DFT results

According to DFT-PBEsol, the (11-20) face of AgInTe₂ (#160) (9.2 Å film) has an electron affinity of 4.37 eV.
At the DFT-PBE level, the (10-10) face of AlKMo₂O₈ (#164) (4.9 Å film) shows a mean distance to the nearest neighbour of 1.810 Å, a distance between the film's outermost nuclei of 6.915 Å and a shortest distance between two atoms of 1.690 Å.